Computed values

Q: What does HSE06 give for neutral Cu on the W site (6-fold site) in W2GaCuO8 (P2) (24-atom simulation cell)?
A: The calculated occupied-unoccupied gap is 0.000 eV, the net μ_spin per cell is 1 μ_B and the largest on-site spin moment is 1.091 μ_B.

Q: What does PBE0 give for a neutral missing Sb atom (site 3 of 4) in Bi2Sb4Se2Te7 (P1) (30-atom simulation cell)?
A: The calculated occupied-unoccupied gap is 0.748 eV and the largest on-site spin moment is 0.221 μ_B.

Q: What does PBEsol0 give for In substituting for Si in HfSiC2 (R3m) (1 in 7)?
A: The calculated occupied-unoccupied gap is 0.000 eV.

Task: estimate the rev-vdW-DF2 result for a substitutional As impurity at the Se site (next to 3 Sb) in a sheet of GeSb2Se4 (in-plane strain ε_xx = ε_yy = +2.4%, 6.25% As).
Answer: calculated occupied-unoccupied gap 0.000 eV